Computed values

Calculations on a surface Ge atom (bonded to H and 3 Ge; 2.8 Å below the adsorbate-free surface's top heavy atom) beside reacted F2 (split into 2 × F (on Si)) on Si$_{0.5}$Ge$_{0.5}$(100) with OH and H coadsorbed at the Si and Ge sites, respectively, of every dimer, on alternate sides of the row (at a coverage of 0.82/nm²) with r2SCAN ΔSCF on r2SCAN+rVV10 geometries (remark: one random arrangement of the alloy; a 3p hole stands in for the 3d one; other products may be lower) yield a Ge 3d5/2 BE (vs. E$_{vac}$ of the adsorbate-free surface, one-point calibration to experiment) of 33.24 eV, a binding energy offset of the germanium 3d5/2 photoemission peak from the substrate's own peak of -0.07 eV, an initial-state contribution to the Ge 3d5/2 core-level shift relative to the substrate peak of -0.23 eV and a ΔBE_final(Ge 3d5/2) vs. substrate peak of 0.16 eV.
With PBEsol ΔSCF on r2SCAN+rVV10 geometries, we obtain for a surface Ge atom (bonded to 3 Ge, and to Si of the adsorbate; 0.4 Å below the adsorbate-free surface's top heavy atom) beside reacted SiH3Cl (split into SiH3 (on Ge) and Cl (on Ge)) on Ge(100)-p(2×2) (clean, buckled dimers) (at a coverage of 0.78/nm²) (remark: its lab check passed, but had no case like this; a 3p hole stands in for the 3d one; other products may be lower) a Ge 3d5/2 BE (vs. E$_{vac}$ of the adsorbate-free surface, one-point calibration to experiment) of 33.86 eV and a binding energy offset of the germanium 3d5/2 photoemission peak from the substrate's own peak of 0.03 eV.